Li2CdGeO4 in Pmn21 / r2SCAN+rVV10 / computed energy gap: 3.06 eV
cubic Al3 Cu1 Pd4 in #229 / PBEsol / computed energy gap: 0.00 eV
CsCdP in P-6m2 / HSE06 / computed energy gap: 0.91 eV
rhombohedral Sc1 Te2 Tl1 in #166 / HSE06 / computed energy gap: 0.51 eV
hexagonal Co1 P1 Sr1 in #194 / r2SCAN / computed energy gap: 0.00 eV
rhombohedral Sb2 Sn1 Te4 in #166 / HSE06 / computed energy gap: 0.63 eV
monoclinic Ag1 C2 O2 in #12 / DD-r2SCANH with spin-orbit coupling / computed energy gap: 3.23 eV
orthorhombic Be2 K2 S4 Te1 in #63 / r2SCAN+rVV10 / computed energy gap: 1.96 eV